Relaxed structures from a DFT study of one Br atom on free-standing pristine monolayer 1H-WS2

They can include metastable forms, forms that only their symmetry keeps from distorting, and reference structures, such as a clean host or a free molecule. Many lattices were held, and may come from another functional. Learned potentials proposed many of the starting structures, and made any amorphous part.

A sheet (1 Br, 54 S and 27 W atoms, net moment 1 μB), relaxed in r2SCAN+rVV10:
82
Lattice="14.2861 8.2481 0 -14.2861 8.2481 0 0 0 17" pbc="T T F"
S -1.571 0.907 5.638
S -6.332 3.655 5.647
S -3.158 3.659 5.643
S 0.017 3.659 5.642
S 3.192 3.656 5.645
S -11.094 6.405 5.644
S -7.919 6.405 5.645
S -4.745 6.406 5.646
S -1.571 6.406 5.646
S 1.604 6.407 5.645
S 4.779 6.405 5.645
S 7.953 6.405 5.646
S -12.679 9.154 5.64
S -9.505 9.154 5.644
S -6.332 9.154 5.645
S -3.158 9.155 5.645
S 0.017 9.155 5.644
S 3.192 9.154 5.645
S 6.365 9.154 5.646
S 9.538 9.154 5.643
S -7.92 11.904 5.644
S -4.747 11.903 5.645
S -1.571 11.904 5.644
S 1.606 11.903 5.644
S 4.78 11.903 5.645
S -3.161 14.652 5.641
S 0.019 14.652 5.64
W -3.165 1.827 7.202
W 0.024 1.827 7.201
W -7.919 4.572 7.206
W -4.744 4.574 7.206
W -1.57 4.572 7.205
W 1.603 4.574 7.205
W 4.779 4.572 7.205
W -12.682 7.322 7.203
W -9.506 7.321 7.204
W -6.333 7.322 7.205
W -3.158 7.323 7.206
W 0.017 7.323 7.205
W 3.192 7.322 7.205
W 6.365 7.321 7.206
W 9.542 7.322 7.205
W -11.093 10.069 7.203
W -7.92 10.071 7.204
W -4.745 10.071 7.205
W -1.571 10.072 7.205
W 1.604 10.071 7.204
W 4.779 10.071 7.206
W 7.952 10.07 7.206
W -6.333 12.82 7.205
W -3.16 12.82 7.204
W 0.019 12.82 7.203
W 3.192 12.82 7.204
W -1.57 15.562 7.2
S -1.568 0.905 8.719
S -6.332 3.656 8.766
S -3.158 3.658 8.767
S 0.018 3.657 8.766
S 3.191 3.655 8.764
S -11.095 6.405 8.764
S -7.92 6.405 8.766
S -4.745 6.407 8.766
S -1.57 6.406 8.766
S 1.604 6.407 8.765
S 4.778 6.404 8.766
S 7.954 6.405 8.766
S -12.679 9.154 8.764
S -9.507 9.154 8.764
S -6.333 9.155 8.765
S -3.158 9.156 8.766
S 0.017 9.156 8.765
S 3.191 9.155 8.765
S 6.365 9.154 8.767
S 9.539 9.154 8.767
S -7.92 11.904 8.765
S -4.746 11.903 8.765
S -1.57 11.905 8.764
S 1.605 11.904 8.764
S 4.779 11.904 8.766
S -3.158 14.652 8.766
S 0.019 14.652 8.765
Br 12.822 9.065 11.362

A sheet (1 Br, 54 S and 27 W atoms, net moment 1 μB), relaxed in r2SCAN+rVV10:
82
Lattice="14.2861 8.2481 0 -14.2861 8.2481 0 0 0 17" pbc="T T F"
S -1.584 0.915 5.647
S -3.172 3.668 5.65
S 0.005 3.668 5.649
S -12.693 9.162 5.648
S 9.525 9.163 5.65
S 0.006 14.661 5.649
S -6.347 3.666 5.652
S 3.178 3.665 5.652
S -11.108 6.415 5.654
S -7.933 6.415 5.652
S -4.759 6.417 5.653
S -1.584 6.415 5.653
S 1.591 6.416 5.652
S 4.766 6.414 5.652
S 7.941 6.414 5.653
S -9.519 9.164 5.652
S -6.346 9.165 5.653
S -3.17 9.165 5.654
S 0.003 9.165 5.653
S 3.177 9.164 5.653
S 6.352 9.164 5.652
S -7.933 11.913 5.652
S -4.759 11.912 5.654
S -1.584 11.914 5.654
S 1.591 11.913 5.653
S 4.765 11.914 5.652
S -3.173 14.66 5.651
W -3.179 1.837 7.209
W 0.011 1.836 7.209
W -7.934 4.582 7.213
W -4.759 4.584 7.212
W -1.584 4.581 7.212
W 1.59 4.584 7.212
W 4.765 4.581 7.212
W -12.697 7.332 7.213
W -9.52 7.331 7.213
W -6.347 7.332 7.213
W -3.171 7.332 7.213
W 0.004 7.332 7.213
W 3.179 7.331 7.213
W 6.353 7.331 7.213
W 9.528 7.331 7.213
W -11.108 10.078 7.212
W -7.933 10.081 7.213
W -4.758 10.08 7.214
W -1.584 10.081 7.214
W 1.59 10.08 7.213
W 4.765 10.081 7.213
W 7.939 10.08 7.212
W -6.346 12.829 7.213
W -3.172 12.83 7.214
W 0.005 12.83 7.213
W 3.178 12.83 7.213
W -1.582 15.571 7.21
S -1.58 0.915 8.729
S -6.346 3.665 8.772
S -3.172 3.669 8.773
S 0.005 3.667 8.774
S 3.178 3.665 8.772
S -11.109 6.415 8.774
S -7.934 6.414 8.773
S -4.759 6.416 8.773
S -1.583 6.415 8.773
S 1.591 6.416 8.773
S 4.765 6.414 8.773
S 7.94 6.414 8.773
S -12.694 9.164 8.774
S -9.52 9.164 8.773
S -6.346 9.164 8.774
S -3.171 9.164 8.774
S 0.004 9.164 8.774
S 3.178 9.164 8.773
S 6.351 9.163 8.772
S 9.524 9.164 8.773
S -7.934 11.913 8.774
S -4.76 11.913 8.774
S -1.583 11.914 8.774
S 1.591 11.913 8.774
S 4.766 11.914 8.773
S -3.172 14.661 8.775
S 0.005 14.661 8.774
Br -1.217 0.841 11.353
